{"formula": "CoPS", "sg": "P213, #198", "xc": "r2SCAN+rVV10", "remark": "the crystal is unstable", "energy to give off solid S [eV per S atom]": 0.84}
{"formula": "NaLiS", "sg": "P4/nmm, #129", "xc": "r2SCAN", "energy to give off solid S [eV per S atom]": 3.88, "mass that the first step gives off as S [%]": 25.9}
{"formula": "cooperite (PtS)", "xc": "r2SCAN", "energy to give off solid S [eV per S atom]": 1.09, "mass that the first step gives off as S [%]": 14.1}
{"formula": "Hg2ZnS3", "sg": "Cmc21", "xc": "r2SCAN", "remark": "the crystal is unstable", "energy to give off solid S [eV per S atom]": 0.40}